Relaxed structures from a DFT study of CO2 adsorbed on α-cristobalite SiO2(101) with 4.9 F per nm²

They can include metastable forms and reference structures, such as a clean host or a free molecule. Learned potentials proposed many of the starting structures, and made any amorphous part.

A slab (CF8H8O58Si32), relaxed in r2SCAN+rVV10 with the first 40 atoms held:
107
Lattice="12.8567 0 0 -2.0524 12.6918 0 0 0 25" pbc="T T F"
H 7.08 2.814 5
H 3.353 5.987 5
H -0.375 9.16 5
H 8.755 12.333 5
H 1.73 0.184 5.474
H 10.859 3.357 5.474
H 7.132 6.53 5.474
H 3.405 9.703 5.474
O 5.86 1.102 6.332
O 2.133 4.275 6.332
O 11.262 7.448 6.332
O 7.535 10.621 6.332
Si 6.589 2.542 6.355
Si 2.862 5.715 6.355
Si -0.866 8.888 6.355
Si 8.264 12.061 6.355
Si 2.254 0.294 6.843
O 9.267 0.518 6.773
Si 11.383 3.467 6.843
O 5.539 3.691 6.773
Si 7.656 6.64 6.843
O 1.812 6.864 6.773
Si 3.929 9.813 6.843
O 10.941 10.037 6.773
O 0 2.816 6.898
O 9.129 5.989 6.898
O 5.402 9.162 6.898
O 1.675 12.335 6.898
Si 5.232 0.017 7.345
O 2.383 1.84 7.29
Si 1.505 3.19 7.345
O 11.512 5.013 7.29
Si 10.634 6.363 7.345
O 7.785 8.186 7.29
Si 6.907 9.536 7.345
O 4.058 11.358 7.29
O 7.806 2.577 7.414
O 4.078 5.75 7.414
O 0.351 8.923 7.414
O 9.48 12.096 7.414
Si 9.104 1.718 7.845
Si 5.376 4.891 7.846
Si 1.649 8.065 7.842
Si 10.778 11.237 7.846
O 10.408 2.674 7.866
O 6.68 5.847 7.865
O 2.954 9.018 7.866
O -0.775 12.192 7.865
O 5.262 0.65 8.832
O 1.537 3.822 8.832
O 10.672 6.994 8.833
O 6.937 10.16 8.835
O 8.906 1.122 9.33
O 5.177 4.298 9.33
O 1.438 7.471 9.326
O 10.581 10.642 9.332
Si 4.718 0.364 10.324
O 0.259 2.1 10.317
Si 1 3.536 10.325
O 9.4 5.273 10.32
Si 10.132 6.712 10.326
O 5.676 8.439 10.343
Si 6.402 9.882 10.331
O 1.939 11.612 10.31
O -0.049 4.686 10.748
O 9.084 7.862 10.748
O 5.351 11.031 10.748
Si 9.525 1.27 10.818
O 3.661 1.503 10.752
Si 5.799 4.432 10.818
O 3.542 6.961 10.847
Si 2.071 7.62 10.804
Si -1.654 10.791 10.818
O 10.997 0.611 10.876
O 7.278 3.788 10.862
O -0.182 10.132 10.874
O 9.672 2.822 11.239
O 2.216 9.168 11.236
O -1.512 12.343 11.239
Si 12.503 0.985 11.304
Si 8.78 4.157 11.301
O 5.932 5.983 11.252
Si 5.042 7.317 11.308
Si 1.324 10.504 11.302
O 5.94 0.405 11.377
O 2.22 3.578 11.376
O 11.352 6.752 11.383
O 7.626 9.933 11.38
O 8.546 0.493 11.831
Si 3.515 2.721 11.806
O 4.84 3.629 11.824
Si -0.203 5.901 11.798
O 1.105 6.837 11.829
Si 8.923 9.076 11.801
O 10.23 10.011 11.836
Si 5.188 12.247 11.799
F 12.53 1.553 12.769
F 8.802 4.723 12.768
F 5.031 7.875 12.781
F 1.355 11.074 12.766
F 3.296 2.145 13.245
F -0.394 5.335 13.247
F 8.706 8.498 13.24
F 4.977 11.671 13.24
O 3.307 5.472 13.751
C 2.831 6.407 14.253
O 2.358 7.341 14.748

A slab (CF8H8O58Si32), relaxed in r2SCAN+rVV10 with the first 40 atoms held:
107
Lattice="12.8567 0 0 -2.0524 12.6918 0 0 0 25" pbc="T T F"
H 7.08 2.814 5
H 3.353 5.987 5
H -0.375 9.16 5
H 8.755 12.333 5
H 1.73 0.184 5.474
H 10.859 3.357 5.474
H 7.132 6.53 5.474
H 3.405 9.703 5.474
O 5.86 1.102 6.332
O 2.133 4.275 6.332
O 11.262 7.448 6.332
O 7.535 10.621 6.332
Si 6.589 2.542 6.355
Si 2.862 5.715 6.355
Si -0.866 8.888 6.355
Si 8.264 12.061 6.355
Si 2.254 0.294 6.843
O 9.267 0.518 6.773
Si 11.383 3.467 6.843
O 5.539 3.691 6.773
Si 7.656 6.64 6.843
O 1.812 6.864 6.773
Si 3.929 9.813 6.843
O 10.941 10.037 6.773
O 0 2.816 6.898
O 9.129 5.989 6.898
O 5.402 9.162 6.898
O 1.675 12.335 6.898
Si 5.232 0.017 7.345
O 2.383 1.84 7.29
Si 1.505 3.19 7.345
O 11.512 5.013 7.29
Si 10.634 6.363 7.345
O 7.785 8.186 7.29
Si 6.907 9.536 7.345
O 4.058 11.358 7.29
O 7.806 2.577 7.414
O 4.078 5.75 7.414
O 0.351 8.923 7.414
O 9.48 12.096 7.414
Si 9.103 1.719 7.842
Si 5.376 4.891 7.846
Si 1.649 8.064 7.845
Si 10.778 11.237 7.846
O 10.408 2.672 7.867
O 6.68 5.846 7.865
O 2.953 9.02 7.865
O -0.774 12.193 7.865
O 5.27 0.647 8.834
O 1.534 3.812 8.836
O 10.663 6.996 8.832
O 6.939 10.167 8.832
O 8.892 1.124 9.326
O 5.178 4.296 9.331
O 1.451 7.469 9.33
O 10.578 10.645 9.331
Si 4.726 0.367 10.326
O 0.269 2.093 10.345
Si 0.996 3.535 10.332
O 9.388 5.268 10.308
Si 10.116 6.71 10.323
O 5.654 8.449 10.319
Si 6.398 9.883 10.325
O 1.94 11.621 10.32
O 3.679 1.52 10.745
O -0.054 4.687 10.745
O 9.059 7.85 10.75
O 5.352 11.038 10.744
O 10.993 0.616 10.85
Si 9.523 1.275 10.805
Si 5.797 4.446 10.819
Si 2.067 7.617 10.819
Si -1.659 10.779 10.82
O 7.269 3.787 10.877
O 3.538 6.957 10.88
O -0.18 10.135 10.866
O 9.668 2.824 11.235
O 5.94 5.999 11.237
O 2.214 9.169 11.239
Si 12.492 0.973 11.312
Si 8.776 4.16 11.302
Si 5.045 7.332 11.306
Si 1.322 10.505 11.303
O -1.527 12.33 11.256
O 5.944 0.407 11.385
O 2.219 3.586 11.382
O 11.336 6.749 11.378
O 7.618 9.924 11.377
O 8.554 0.497 11.83
Si 3.518 2.731 11.801
O 4.822 3.669 11.836
Si -0.218 5.901 11.798
O 1.086 6.841 11.831
Si 8.913 9.068 11.805
O 10.238 9.974 11.824
Si 5.196 12.249 11.797
F 12.483 1.533 12.784
F 8.81 4.73 12.765
F 5.074 7.898 12.771
F 1.347 11.07 12.77
F 3.303 2.15 13.239
F -0.428 5.323 13.238
F 8.694 8.489 13.243
F 5.009 11.677 13.244
O 8.678 11.801 13.714
C 8.128 12.653 14.284
O 9.636 0.814 14.847
